Formula; Space group; System; Functional; Remark; Result; experimental value
WC-type NbN; P-6m2; (11-20) surface, 10.4 Å film; DFT-PBE; -; "mean distance to the nearest neighbour 2.167 Å; distance between the film's outermost nuclei 8.675 Å; shortest distance between two atoms 2.055 Å"; -
delafossite GaAgO2; #166; O-site N (N_O), on 1 of 14 sublattice sites; DFT (LDA); doubtful: the moment doesn't fit the electron count, so bands are partly filled on this k-mesh; "calculated widest gap near the Fermi level 0.614 eV; calculated gap between filled and empty levels 0.000 eV"; undoped GaAgO2 (α, delafossite, R-3m): band gap = 2.38 eV